ordered CsK<sub>0.5</sub>Rb<sub>0.5</sub>Se<sub>0.25</sub>S<sub>0.75</sub> (space group No. 42)
functional: GAM
Cs<sub>2</sub>KRbS<sub>2</sub>–Cs<sub>2</sub>KRbSe<sub>2</sub> mixing energy (P-4m2 endmembers as reference): 2.378 meV per atom